Compound & System & Theory & Remark & Bond length I-Ti [Å] & Hydrogen-bond length from H to its acceptor (accepted from O) [Å] & Height above the adsorbate-free surface's top heavy atom [Å] \\
\hline
hydroxylated anatase TiO$_{2}$(001) surface (4.7 terminal OH/nm²) & I atom (in HI2OTi; bonded to Ti; accepting an H bond from O; one of 2 alike) of the adsorbed product of the step O-TiI3* + H2O → O-TiI2(OH)* + HI (earlier: TiI4 binds at O-H and loses I as HI), coverage 0.78 per nm² & r2SCAN+rVV10 & the real surface's full reconstruction is left out; the product may have lower forms & 2.67 & 2.59 & 2.8 \\